{"compound": "Au2 K1 Te2 Tl1", "space_group": "P-3m1, No. 164", "system": "(11-20) face, t_film = 9.3 Å", "method": "DFT (PBEsol)", "ionization energy [eV]": 4.4}